Simulation summary

crystal & space group & system & theory & defect formation energy [eV] \\
\hline
HfZrCN & I-4m2 & neutral Hf vacancy (next to 4 C and 2 N), 32-atom cell, from the pure elements & DFT-r2SCAN & 6.20 \\